Computed values

Calculations on rhombohedral Mg5Ta3N8 (space group No. 166) with r2SCAN yield a total DOS at the Fermi energy calculated with SOC of 0.16 per eV per atom and a cohesive energy with SOC of 5.63 eV atom⁻¹.
With r2SCAN+rVV10, we obtain for the (10-2) face of triclinic C4H14F2N2O10P2U2 (space group No. 2) (OF termination above 2 H, from the bulk band edges) a valence band maximum below the vacuum level of 7.22 eV.
With r2SCAN, we obtain for the (01-12) surface of In2Ti5N3 (space group R-3m) (ending in In over Ti, Ti, N and TiN) a surface energy σ of 1.54 J/m².
Calculations on a disordered solid solution of LiNbxTa1−xO3 (x = 0.125) (space group No. 161) with r2SCAN yield an average Nb–O nearest-neighbor distance of 2.00 angstrom and an average Ta–O nearest-neighbor distance of 1.99 angstrom.